DFT results

At the r2SCAN level, Sc2CuN [P4/mmm] shows a shear modulus of 85 GPa and a modulus of elasticity in tension of 212 GPa.

At the r2SCAN level, the (102) surface of SrCaF [P4/nmm] shows an electron work function of 2.68 eV.

According to r2SCAN, FeTi6SbO16 [C2/m] has a shear modulus of 115 GPa and a modulus of elasticity in tension of 295 GPa.

At the r2SCAN level, the (001) face of FeMo3S4 [P-1] shows a surface energy γ of 0.45 J/m^2.

At the r²SCAN+rVV10 level, Li3CuO2F2 [C2/m] shows a crystal density of 3.76 g/cm3, a formation energy with respect to competing phases of 38 meV per atom and an E_coh per atom of 4.27 eV atom⁻¹.

According to PBEsol, with HSE06's band energies, Rb3KAu3Br [R-3m] (carriers: holes) has an acoustic-phonon contribution to the hole resistivity, to the nearest 5% of 0.00 % and a hole DOS effective mass from the HSE06 band structure of 0.22 m_0.

At the r²SCAN, of the electrons alone, at long wavelengths level, Pb2BiIn3S8 [C2/m] shows a Δn of 0.266 and a n of 3.070.

According to Boltzmann equation in PET-MAD, on a structure that the potential relaxed and DFT didn't, Cs2SnBi2 [Ibam] (temperature: 300) has a directionally averaged lattice contribution to the thermal conductivity at 300 K (MLFF + BTE) of 0.52 W/(m K), a κ_L along the highest-κ_L direction (BTE, MLIP, 300 K) of 0.87 W/(m K), a Boltzmann-transport lattice thermal conductivity κ_l along the poorest-conducting direction at 300 K from a machine-learned force field of 0.29 W/(m K), a MLIP-based Boltzmann-transport lattice thermal conductivity anisotropy (highest/lowest direction) at 300 K of 3.03, a mean lattice contribution to the thermal conductivity at 300 K with all elements monoisotopic (Boltzmann equation, machine-learnt potential) of 0.53 W/(m K) and a mean relative phonon linewidth at 300 K (BTE, machine-learning potential) of 2.83 %.